LaCoH6 (space group R-3m) by r²SCAN+SOC -> valence spin splitting 0.00 meV, valence spin splitting coefficient α 0.00 eV Å, conduction spin splitting 0.00 meV, conduction spin splitting coefficient α 0.00 eV Å
RbLaHgTe3 (space group Cmcm) by r²SCAN+SOC -> valence spin splitting 0.00 meV, valence spin splitting coefficient α 0.00 eV Å, conduction spin splitting 0.00 meV, conduction spin splitting coefficient α 0.00 eV Å
K2BaSn2S4 (space group C2/m) by r²SCAN+SOC -> valence spin splitting 0.00 meV, valence spin splitting coefficient α 0.00 eV Å, conduction spin splitting 0.00 meV, conduction spin splitting coefficient α 0.00 eV Å
Cs(NH3)OH (space group P21/c) by r²SCAN+SOC -> valence spin splitting 0.00 meV, valence spin splitting coefficient α 0.00 eV Å, conduction spin splitting 0.00 meV, conduction spin splitting coefficient α 0.00 eV Å
AuScS2 (space group R3m) by r²SCAN+SOC -> valence spin splitting 24 meV, valence spin splitting coefficient α 0.42 eV Å, conduction spin splitting 2 meV, conduction spin splitting coefficient α 0.13 eV Å
Pb2CdO2Br2 (space group C2/m) by r²SCAN+SOC -> valence spin splitting 0.00 meV, valence spin splitting coefficient α 0.00 eV Å, conduction spin splitting 0.00 meV, conduction spin splitting coefficient α 0.00 eV Å
Ba2Sr(BO3)2 (space group R-3m) by r²SCAN+SOC -> valence spin splitting 0.00 meV, valence spin splitting coefficient α 0.00 eV Å, conduction spin splitting 0.00 meV, conduction spin splitting coefficient α 0.00 eV Å
SrMgSnSe4 (space group Fdd2) by r²SCAN+SOC -> valence spin splitting 0.00 meV, valence spin splitting coefficient α 0.07 eV Å, conduction spin splitting 0.00 meV
Ca3In2O6 (space group Pmc21) by r²SCAN+SOC -> valence spin splitting 0.00 meV, conduction spin splitting 0.00 meV
LiCu3S2 (space group Ibam) by r²SCAN+SOC -> valence spin splitting 0.00 meV, valence spin splitting coefficient α 0.00 eV Å, conduction spin splitting 0.00 meV, conduction spin splitting coefficient α 0.00 eV Å
C17H26N2O9 (space group P1) by r²SCAN+SOC -> valence spin splitting 0.00 meV, conduction spin splitting 0.00 meV
C8H20BNaO4 (space group P2_12_12) by r²SCAN+SOC -> valence spin splitting 1 meV, conduction spin splitting 0.00 meV